Simulation summary

[r²SCAN+rVV10//rev-vdW-DF2] breakdown of RuCl(CO)3 already adsorbed on ruthenium (0001) into RuCl(CO)2* and CO* (remark: this method puts whole depositions too far uphill): surface reaction energy ΔE, each adsorbate in its own cell = 0.27 eV
[optB88-vdW//rev-vdW-DF2] the reaction Mo(acac)* → Mo(CH3C(O)CHC(CH2)O)* + H* on Mo(111), acac: acetylacetonate (remark: this method puts whole depositions too far uphill): surface reaction energy ΔE, each adsorbate in its own cell = -0.57 eV